[HSE06 hybrid DFT] Y4Sr3O9 in C2/m: E_f = -3.32 eV atom⁻¹
[r2SCAN meta-GGA] BeHgF4 in I41/a: E_f = -2.55 eV atom⁻¹
[r2SCAN meta-GGA] GeSiTe2 in P63mc: E_f = 0.02 eV atom⁻¹
[HSE06 hybrid DFT] BeGaB3O7 in P21/m: E_f = -2.42 eV atom⁻¹